Simulation summary

With GGA-PBEsol, we obtain for orthorhombic Cr2CaO4 (Imma, no. 74) a density of 4.552 g cm⁻³, a mean nearest-neighbour distance of 2.005 Å, a lattice constant a of 6.460 Å, a b lattice parameter of 6.460 Å, a cell parameter along the c axis of 7.275 Å and an average of the 4 shortest interatomic distances from the Ca site of 2.174 Å. In experiments on Cr2CaO4 (phase not stated), the density is 4.8 g/cm³ (pycnometry).
With GGA-PBEsol, we obtain for monoclinic PbSi7C5Ge3 (Pm, no. 6) a density of 4.915 g cm⁻³, a mean nearest-neighbour distance of 2.040 Å, a lattice constant a of 5.823 Å, a b lattice parameter of 3.055 Å, a cell parameter along the c axis of 13.02 Å and a β (conventional cell) of 96.09 degrees.